With transition-state theory on HSE06-D3(BJ)//r2SCAN+rVV10, we obtain for SiH4 adsorbed on amorphous SiO2 with 4.1 OH per nm² (1.45 nm² cell, gas at 10 Pa) (remark: not checked against measurements; one patch of a glass that a learned potential made; the slab has a lower form) a log10 of the equilibrium site occupancy (fraction of sites) by the intact molecule at 250 °C, neglecting reactions of -6.7.